First-principles data

4H-silicon carbide, F replacing C adjacent to the F interstitial, most stable configuration of each charge state
functional: DD-r2SCAN
remark: not checked against measurements
relaxation volume for q = +2, E<sub>F</sub> at the VBM: 9.9 Å3
trace of the relaxation volume tensor for q = +2, E<sub>F</sub> at the CBM: 10.9 Å3
slope of defect formation energy vs. (001) biaxial tensile strain, charge state +2, Fermi level at VBM: -349 meV/%
strain sensitivity of the defect formation energy under [100] uniaxial tensile stress, signed minimum over orientations (q = +2, Fermi level at VBM): -185 meV/%
strain coefficient of the formation energy (tension positive) for uniaxial loading along [100] with free lateral relaxation, most positive over orientations, charge +2, Fermi level at E<sub>V</sub>: -48 meV/%

diamond cubic Si [Fd-3m], interstitial Pd, in its lowest form at each charge
functional: r²SCAN
defect relaxation volume for q = 0: 7.8 Å3
rate of change of formation energy with (001) in-plane biaxial tensile strain at charge 0: -59 meV/%
slope of defect formation energy vs. axial tensile strain, uniaxial stress in the [110] direction, q = 0: -28 meV/%

o-hafnium oxide [Pca2<sub>1</sub>], S replacing O adjacent to a vacant O site, in the lowest-lying minimum on its diffusion path
functional: PBEsol
remark: a rival form or path lies close; not checked against measurements
relaxation volume for q = +2, E<sub>F</sub> at the VBM: 11.7 Å3
trace of the relaxation volume tensor for q = +2, E<sub>F</sub> at the CBM: 15.3 Å3